First-principles data

## H-type lanthanum disilicate
r2SCAN results
elastic constant (C11): 199 GPa
elastic constant (C12): 43.3 GPa
elastic constant (C13): 56.3 GPa
elastic constant (C22): 177 GPa
elastic constant (C23): 53.7 GPa
elastic constant (C33): 196 GPa

## AgNiF5 (space group C2/c)
r2SCAN+U results
mean Bader basin volume (Ag): 14.7 Å³
mean Bader basin volume (Ni): 8.3 Å³
mean Bader basin volume (F): 13.8 Å³

## CaMg$_{2}$Au$_{2}$ (space group I4/mmm)
r2SCAN results
wavelength (dip in reflectance): 660 nm
reflectance (dip in reflectance): 72 %

## Pb$_{2}$U$_{3}$S$_{8}$ (space group C2/m)
r2SCAN+rVV10 results
states at Fermi level with spin-orbit coupling: 0.36 per eV per atom

## RePOCl$_{8}$ (space group Pnma)
r2SCAN+rVV10 results
calculated band gap: 0.3 eV

## LaPt$_{2}$Ge (space group Pnma)
r2SCAN results
reflectance (450 nm): 48 %
reflectance (550 nm): 55 %
reflectance (633 nm): 54 %
reflectance (650 nm): 54 %

## LiTbCu$_{2}$P$_{2}$ (space group P$\bar{3}$m1)
r2SCAN results
volume: 15 Å³/atom

## YTi$_{2}$Pd$_{9}$ (space group P4/mmm)
r2SCAN results
bulk modulus: 173 GPa